{"formula": "C14H18N2O4S", "sg": "P-1", "xc": "r2SCAN+rVV10", "⟨q_Bader⟩(C) [e]": 0.25, "⟨q_Bader⟩(H) [e]": 0.09, "⟨q_Bader⟩(O) [e]": -1.28, "⟨q_Bader⟩(N) [e]": -1.29, "⟨q_Bader⟩(S) [e]": 2.62}
{"formula": "NaLiCrCl6", "sg": "P312", "xc": "r2SCAN+U", "⟨q_Bader⟩(Na) [e]": 0.89, "⟨q_Bader⟩(Li) [e]": 0.91, "⟨q_Bader⟩(Cr) [e]": 1.72, "⟨q_Bader⟩(Cl) [e]": -0.59}